Formula; Space group; Functional; Remark; ω_max(Γ) [cm⁻¹]
Fe₂RhTa; I4/mmm, No. 139; MACE-MPA-0 (machine-learned potential); without LO-TO splitting; 181